Simulation summary

compound & symmetry & case & functional & remark & result \\
\hline
IGZO (InGaZnO$_{4}$) & P2/m & interstitial O, cation-ordered structure, total magnetic moment 1 μB for q = +1 and 0 μB for q = 0 & DD-r2SCAN & from an extrapolated curve; such values missed their lab check & relaxation energy (charge +1, from the geometry of charge 0) 1.34 eV; Huang Rhys factor (charge +1, from the geometry of charge 0) 38 \\
Si(100)-(2×1) with two H per dimer, one on each dimer atom & - & reaction Si-H* + Hacac → Si-acac* + H2 (Hacac = acetylacetone (enol)), 1.18 nm² supercell, gas pressure 10 Pa & transition-state theory on rev-vdW-DF2//r2SCAN+rVV10 & this method missed its lab check on sticking probabilities; a higher saddle may lie on the way & Arrhenius activation energy of the reaction from the adsorbed state (250 °C) 1.15 eV; log10 of the rate constant of the reaction from the adsorbed state in s⁻¹ (250 °C) 1.3; log10 of the reverse rate constant in s⁻¹ (250 °C) -2.8; log10 of the reaction probability per collision (250 °C) -13.3 \\